Pb2HgS2I2 (C2/m) by r2SCAN → E_form -0.68 eV/atom
ZrAuZn2, (110)-oriented slab, ≈9 Å thick, Zn → Ag substitution at the outermost Zn sites by PBEsol → electron work function 4.45 eV